At the r2SCAN+rVV10 level, Li3LaAs2 (space group P-3m1) shows a shear modulus of 43 GPa and a Young's modulus of 103 GPa.
At the r2SCAN+U level, Ni4Nb2O9 (space group Pbcn) shows a formation energy of -2.1 eV per atom.
At the DFT-r2SCAN level, Li4TaO4 (space group I4/m) shows a magnetic moment of 0.0 μB per atom.
According to r2SCAN+U, rhombohedral NiInO<sub>3</sub> (space group R3, rhombohedral) has a largest atomic moment of 1.67 μB, a magnetisation of 0.00 T and a lead of parallel spins over the best other order of -2 meV per magnetic atom.